* tetragonal ordered Sn$_{0.5}$Ge$_{0.5}$C$_{7}$ [#115], at 8 GPa: PBE+D3 calculated band gap 1.7 eV
* trigonal In$_{3}$Sb$_{2}$As [#156]: DFT-PBE calculated band gap 0.0 eV
* W2TiTaO8 [Cm], on the lattice of W2TiVO8: DFT-r2SCAN calculated band gap 0.0 eV
* rhombohedral ScRuFe$_{2}$O$_{6}$ [#146]: DFT-PBE calculated band gap 0.0 eV
* wurtzite AlSb, +4.5% shear strain between [11-20] and [0001]: GW (G₀W₀@PBE) calculated band gap 1.4 eV [experimental value: unstrained AlSb (sphalerite, F-43m): band gap 1.6 eV (298 K)]
* rhombohedral LaScAl$_{2}$O$_{6}$ [#155]: DFT-r2SCAN calculated band gap 4.5 eV
* orthorhombic Ga$_{5}$BAsSb$_{5}$ [#25]: DFT (LDA) calculated band gap 0.0 eV
* rock-salt AgCl [Fm-3m], +3% biaxial strain in the (110) plane: GW (G₀W₀@PBE) calculated band gap 2.3 eV [experimental value: unstrained AgCl (Fm-3m): band gap 3.2 eV (298 K)]
* monoclinic ordered Sn$_{0.5}$Ge$_{0.5}$S$_{0.25}$Se$_{0.75}$ [#6]: GW (G₀W₀@PBE) calculated band gap 0.8 eV
* tetragonal AlBP$_{2}$ [#115]: GW (G₀W₀@PBEsol) calculated band gap 1.4 eV
* low-temperature argyrodite Ag$_{8}$SnSe$_{6}$: DFT-PBE calculated band gap 0.0 eV [experimental value: optical gap 0.83 eV (β', 295 K, absorption edge)]
* trigonal ordered Sn$_{0.25}$Si$_{0.25}$Ge$_{0.5}$ [#156]: DFT-PBEsol calculated band gap 0.0 eV
* orthorhombic YAgSTe [#25], -2% biaxial strain in the (001) plane: WC calculated band gap 0.2 eV
* tetragonal ordered In$_{0.125}$Al$_{0.875}$N [#123], +2% biaxial strain in the (001) plane: HSE06@PBE calculated band gap 3.7 eV
* Bi2Te3, sheet, +1% biaxial strain in its plane: DFT (LDA) calculated band gap 0.8 eV
* orthorhombic LiSiNO [#29], -3.6% uniaxial strain along [010], other dimensions held: PBE+D3 calculated band gap 5.6 eV